First-principles data

Crystal & Symmetry & System & Functional & Remark & Result \\
\hline
gaseous Co(SiCl3)(CO)2⁺ & - & doublet, cation of: dicarbonyl(trichlorosilyl)cobalt & ωB97X-D3(BJ) & - & zero-point vibrational energy 0.633 eV \\
gas-phase reaction MoO2HBr → MoO2 + HBr & - & - & transition-state theory on ωB97M(2)//PBE0-D3(BJ) & not checked against measurements; the saddle lies below the separated products; the products need a change of spin & log10 of the high-pressure-limit rate constant in s⁻¹ at 200 °C -18.2; log10 of the high-pressure-limit rate constant in s⁻¹ at 300 °C -12.0; log10 of the high-pressure-limit rate constant in s⁻¹ at 400 °C -7.7 \\
the gas-phase reaction SiO → O + Si & - & - & ωB97M-V//PBE0-D3(BJ) & not checked against measurements & ΔH$_r$(T = 298 K) 800.7 kJ/mol \\
reaction MoF$_5$(NCO)(g) + e⁻ → MoF$_5$(g) + NCO⁻(g) & - & - & PBE0-D3(BJ)//ωB97X-D3(BJ) & not checked against measurements & minimum energy thermochemically required for the reaction at 0 K -0.95 eV \\
monoclinic ZnGaInO$_4$ & P2/m & Zn$_\text{Ga}$, Ga and Zn ordered in rows, charge +1, spin 1, about Cs symmetry, nucleus: Zn with 4 O at 1.94 to 1.99 Å, 2.47 Å from the atom with the most spin, mean of 2 alike & r2SCAN on HSE06 geometries & a mean over unlike nuclei or directions; the sign means little, as η is near 1 & ⁶⁷Zn electric quadrupole coupling e²qQ/h 7.66 MHz \\
freestanding (010)-oriented HfO$_2$ thin film 6 cation layers thick, cut from the ferroelectric orthorhombic Pca2_1 phase & - & c as the polar axis, biaxial strain of -1.5%, no adsorbates & r2SCAN+rVV10 & not checked against measurements; the k-mesh can miss a band edge & electron affinity (EA) based on the bulk conduction band edge, averaged over the top and bottom surfaces 2.99 eV \\
H transfer from H$_2$O* to Me-amd* to form HMe-amd* and OH* on Ru(10$\bar{1}$1) & - & HMe-amd: N,N'-dimethylacetamidine, Me-amd: N,N'-dimethylacetamidinate & r2SCAN+rVV10//rev-vdW-DF2 & not checked against measurements & reaction energy with each species adsorbed separately -0.41 eV \\
vacancy-compensated Nd-doped HfO$_2$ (monoclinic, P21/c) with 6.25% Nd on cation sites and 1.56% vacancies on O sites & - & in-plane cell vectors of the polar phase's (111) plane scaled by +2% biaxial strain, own orientation of lowest energy, one special quasi-random Hf$_{30}$Nd$_2$O$_{63}$ cell & r2SCAN+rVV10 & not checked against measurements & ⟨ε^S⟩, static relative permittivity 18.8; out-of-plane static dielectric constant (constant strain, long axis ~55° and twofold axis ~55° from the film normal, normal inside the obtuse angle) 19.4; ⟨ε$_∞$⟩ 4.69; minimum principal static dielectric constant (clamped, constant strain) 16.2; median principal value of the static relative permittivity tensor, constant strain 19.5; largest principal static ε$_r$ at constant strain 20.8 \\
isolated system of one neutral oxygen atom and one neutral sodium atom & - & lowest-energy state found, with respect to the isolated atoms & scalar-relativistic r2SCAN & not checked against measurements & interaction energy at a separation of 0.07 Å 11402.8 eV; interaction energy at a separation of 0.1 Å 6768.4 eV; interaction energy at a separation of 0.125 Å 4747.0 eV; interaction energy at a separation of 0.15 Å 3497.9 eV; interaction energy at a separation of 0.2 Å 2115.2 eV; interaction energy at a separation of 0.25 Å 1388.4 eV \\
C & Fd-3m & interstitial As, charge +2, 1 unpaired electron, no free-carrier scattering, 1e20 defects/cm³ & HSE06 (partly with r2SCAN force constants) + T-matrix and Boltzmann transport & the same calculation in r2SCAN missed its lab check on dopants that give free carriers; leaves out scattering by the defect's spin or reorientation; from a small supercell, whose images affect the defect strongly & phonon heat conductivity at a temperature of 200 K 718 W/m·K; phonon heat conductivity at a temperature of 400 K 372 W/m·K; phonon heat conductivity at a temperature of 600 K 341 W/m·K \\
3C-SiC & F$\bar{4}$3m & Ta$_\text{Si}$, +1 charge state, 1 × 10²⁰ defects per cm³, at 300 K within the relaxation time approximation, excluding scattering by free carriers & HSE06 (partly with r2SCAN force constants) + T-matrix and Boltzmann transport & the same calculation in r2SCAN missed its lab check on dopants that give free carriers; the defect's scattering is probably a little low; from a small supercell, whose images affect the defect strongly & 50% accumulation frequency of the lattice thermal conductivity 6.1 THz; mean free path below which phonons carry 50% of the heat 96 nm \\
hydroxylated (101) surface of α-cristobalite SiO$_2$ with 4.9 single silanol groups nm⁻² & - & etch step (*CH2)(*O)2SiF + H(g) → (*O)2SiHF + *CH2• (H• breaking the Si-C back bond, from the Si side; CH2 in place of one of the site's O neighbours), surface unit cell of 1.63 nm² & HSE06-D3(BJ)//r2SCAN+rVV10 & this method missed its lab check on barriers; semilocal DFT tends to lower or remove radicals' barriers & barrier height measured from the adsorbed state 0.93 eV; relative energy of the transition state, with the separated reactants as zero 0.90 eV; barrier height for the reverse reaction 0.40 eV; E$_a$,overall (largest rise from any state to a later one) 0.93 eV \\
Si(100)-(2×1) with every dimer capped by one OH and one H, the OH groups aligned on one side of the row & - & Mo atom (in Cl2MoO2; bonded to 2 O and 2 Cl, and to Si of the surface) of reacted MoO2Cl2 (inserted into a surface Si-Si bond), coverage = 0.85/nm2 & PBEsol ΔSCF on r2SCAN+rVV10 geometries & its lab check passed, but had no case like this; its calibration, in a metal, may not carry over; other products may be lower; less sure, as electrons probably drifted into a level that the hole pulls down; functionals disagree widely; less sure for a transition metal in a compound & Mo 3d5/2 XPS peak position on a binding-energy scale zeroed at the adsorbate-free surface's vacuum level and calibrated with one measured line 234.53 eV \\
CoSi(100) slab with one Mo atom substituted at the Co site 0.1 Å below its Co/Si-terminated surface & - & - & rev-vdW-DF2 & this method missed its lab check on pure metals; the clean slab may be magnetic & ΔE for host + Mo(s) → host with Mo replacing one Co + Co(s, ferromagnetic) 1.30 eV \\
gas-phase dissociative ionization e⁻ + SiCl2(PMe3) → SiCl(PMe3) + Cl⁺ + 2 e⁻ & - & - & CCSD(T)//ωB97X-D3(BJ) & not checked against measurements & minimum energy thermochemically required for the reaction at 0 K 17.09 eV \\
(10$\bar{1}$0) surface of wurtzite ZnO with 1.5 HF per nm² adsorbed on the bare surface & - & surface unit cell of 1.34 nm² & r2SCAN+rVV10 & - & average Bader charge on added H atoms coordinated to 1 O 0.66 e; mean length of the H-O bonds formed by added H with O coordination number 1 1.003 angstrom \\
Ge(100) slab with HF uptake of 6.3 molecules per square nanometre, built from the bare p(2×2) surface with buckled dimers & - & surface unit cell of 1.28 nm² & HSE06//r2SCAN+rVV10 & a rebuilt layer, which a real surface needn't reach; r2SCAN+rVV10 missed its lab check on level shifts & ΔE$_{vac}$ vs. the unmodified surface (referenced to the potential deep in the slab) 0.93 eV \\
hexagonal Pd$_2$Si & P$\bar{6}$2m & hydrogen trapped by the palladium vacancy, lowest-energy Pd site & r2SCAN+rVV10 on rescaled r2SCAN geometries & not checked against measurements & log₁₀ c$_v$ for 50% H trapping at 100 °C (c$_v$ in vacancies per host atom) -4.9; log₁₀ c$_v$ for 50% H trapping at 400 °C (c$_v$ in vacancies per host atom) -2.5; log₁₀ c$_v$ for 50% H trapping at 800 °C (c$_v$ in vacancies per host atom) -1.4 \\
tetragonal Pt$_2$YSi$_2$ & P4/nmm & structure optimized with r2SCAN & PBEsol & - & ballistic-limit conductance per cross-sectional area, current crossing the (001) plane 0.450 ×10¹⁵ S/m²; ballistic-limit conductance per cross-sectional area, current crossing the (100) plane 0.697 ×10¹⁵ S/m²; ballistic-limit conductance per cross-sectional area, current crossing the (110) plane 0.687 ×10¹⁵ S/m²; ballistic-limit conductance per cross-sectional area, current crossing the (101) plane 0.668 ×10¹⁵ S/m²; ballistic-limit conductance per cross-sectional area, current crossing the (111) plane 0.671 ×10¹⁵ S/m² \\
Al_Ni substitutional defect in amorphous Zr$_{61}$Ni$_{39}$ & - & arithmetic mean over sites & r²SCAN & a learned potential made the glass & Bader charge of Al -0.18 e; volume enclosed by the zero-flux surfaces around Al 16.7 Å3; magnetic moment of Al 0.0 Bohr magnetons; distance from Al to its nearest neighbor 2.50 angstrom \\
Rh(CH2CHCH2)(CO)2 adsorbed on Rh(211) & - & - & rev-vdW-DF2 & this method missed its lab check on binding energies & ΔG of adsorption at 200 °C and a pressure of 10 Pa, harmonic adsorbate model -2.91 eV; ΔG of adsorption at 300 °C and a pressure of 10 Pa, harmonic adsorbate model -2.61 eV; ΔG of adsorption at 400 °C and a pressure of 10 Pa, harmonic adsorbate model -2.33 eV \\
the reaction Ru(CH3CH(CH2)CH3)F4* → RuF4* + CH3CH(CH2)CH3* on Al-terminated RuAl(100) & - & - & RPBE//rev-vdW-DF2 & this method puts whole depositions too far uphill & reaction energy with each species adsorbed separately -0.18 eV \\
zinc-blende GaAs & F$\bar{4}$3m & Ta$_\text{i}$ & r²SCAN & the spin is unsure; a lower state may be missing & N$_{unpaired}$ (q = +2) 3; N$_{unpaired}$ (q = +1) 2; N$_{unpaired}$ (q = 0) 1; local magnetic moment on the Ta atom in charge state +2, within its PAW sphere 1.45 Bohr magnetons; local magnetic moment on the Ta atom in charge state +1, within its PAW sphere 0.95 Bohr magnetons; local magnetic moment on the Ta atom in charge state 0, within its PAW sphere 0.50 Bohr magnetons \\
C2H6 adsorbed on hydroxylated α-Al2O3(0001), with 15.3 bridging OH per nm² & - & coverage 0.73 per nm², intact & ωB97M-V//r2SCAN+rVV10 & not checked against measurements & adsorption energy (negative if bound) -0.29 eV \\
gas-phase dissociative electron attachment e⁻ + W(NtBu)2(NMe2) → W(NtBu)2 + NMe2⁻ & - & - & B2GP-PLYP-D3(BJ)//ωB97X-D3(BJ) & not checked against measurements & minimum energy thermochemically required for the reaction at 0 K 3.55 eV \\
bixbyite In$_2$O$_3$ & - & H$_\text{i}$–Zn$_\text{In}$, charge 0, C1 symmetry, local vibrational mode: the highest of 3, mainly a stretch of O-H & r²SCAN & rough, as the stretch pulls hard on its neighbours & harmonic wavenumber 2869 cm⁻¹; harmonic wavenumber with deuterium substituted for the hydrogen atom of the defect 2098 cm⁻¹; harmonic vibrational frequency with ¹⁸O substituted for ¹⁶O at an O site 1.01 Å from the defect H atom 2858 cm⁻¹ \\
hydrogen-terminated Si$_{0.5}$Ge$_{0.5}$(100) (2×1 reconstruction, one hydrogen atom at each end of every dimer) & - & band of the Ge-H stretch of GeH bonded to Ge and two Si (one mode per cell) at the reacting site before the step Si-H* + HfCl4 → Si-HfCl3* + HCl, 1.2 nm² supercell & PBEsol & not checked against measurements; one random arrangement of the alloy & IR intensity per cell with the field normal to the surface 22 km/mol \\
HfF4(100) & - & reaction Hf(py)* + pyridine(g) → Hf(py)2* (py = pyridine) at a top Hf atom (originally bonded to 6 F), 1.52 nm² cell & r2SCAN+rVV10 & not checked against measurements; a state may be metastable & energy change on ligand uptake -1.08 eV \\
Hf(NEtMe)4 adsorbed on β-Si3N4(0001) with 6.0 NH2 and 6.0 NH per nm² & - & molecular adsorption, coverage 0.67 nm⁻² & HSE06-D3//r2SCAN+rVV10 & not checked against measurements & adsorption energy (negative if bound) -0.95 eV \\
CH2N adsorbed on Si-terminated tetragonal WSi2(112) & - & - & rev-vdW-DF2 & - & shortest adsorbate-to-substrate C–Si bond distance 1.99 angstrom; shortest adsorbate-to-substrate N–Si bond distance 1.76 angstrom; d_C–H of the adsorbed species 1.10 angstrom; d_C–N of the adsorbed species 1.46 angstrom \\
tetragonal Cd$_4$Pt$_2$Ba & P4$_2$/mnm & structure optimized with r2SCAN & r²SCAN & - & Fermi velocity averaged over the Fermi surface 8.19 ×10⁵ m/s \\
non-crystalline In–Ga–Zn oxide with [In]:[Ga]:[Zn] = 5:1:6 & - & Zn atom (bonded to 3 O and 1 H; to 4 O without the defect; 1.72 Å from the defect) at an O vacancy holding one H (charge +1; as H on metal; the missing O was bonded to 1 In, 1 Ga and 1 Zn; nearest metals Zn at 1.8 Å, Ga at 2.0 Å, In at 2.7 Å, Zn at 3.3 Å and Zn at 3.4 Å) & r²SCAN & such values missed their lab check; a learned potential made the glass & electric quadrupole interaction constant C_Q(⁶⁷Zn) -25.6 MHz; asymmetry η$_Q$ of the quadrupole coupling tensor 0.67 \\